Simulation summary

* BeGeF4 (space group Pmn21): PBEsol, for one domain at 0 K size of the longitudinal piezoelectric coefficient d along c 15.4 pC/N
* RbVB2O6 (space group P21/c): a symmetry test for piezoelectricity size of the longitudinal piezoelectric coefficient d along c 0.0 pC/N, largest coupling of a longitudinal thickness vibration 0.0 %, largest longitudinal piezoelectric strain coefficient 0.0 pC/N, largest longitudinal piezoelectric stress coefficient 0.00 C/m², largest transverse coefficient e31,f of a clamped film 0.00 C/m², largest longitudinal piezoelectric voltage coefficient 0 mV m/N
* BaH2TeO2F4 (space group Pmn21): r²SCAN, for one domain at 0 K size of the longitudinal piezoelectric coefficient d along c 3.6 pC/N
* Li2CdSiS4 (space group Pmn21): r²SCAN, for one domain at 0 K size of the longitudinal piezoelectric coefficient d along c 6.8 pC/N
* Na3Sb(AsF6)2F6 (space group P312): r²SCAN, for one domain at 0 K size of the longitudinal piezoelectric coefficient d along c 0.0 pC/N
* KNa2Nb3O9 (space group P3c1): r²SCAN+rVV10, for one domain at 0 K size of the longitudinal piezoelectric coefficient d along c 13.7 pC/N
* LiNbO3-type MgTiO3: PBEsol, for one domain at 0 K size of the longitudinal piezoelectric coefficient d along c 8.4 pC/N
* Na2(NO2)(NO3) (space group P1): r²SCAN, for one domain at 0 K size of the longitudinal piezoelectric coefficient d along c 1.5 pC/N